Q: What does r2SCAN + SOC give for positive charge carriers (holes) in Ca3(BO3)2 (No. 167)?
A: The (PF/τ)_max (300 K) is 15 ×10¹⁰ W/(m K² s), the (PF/τ)_max (600 K) is 29 ×10¹⁰ W/(m K² s) and the (PF/τ)_max (900 K) is 34 ×10¹⁰ W/(m K² s).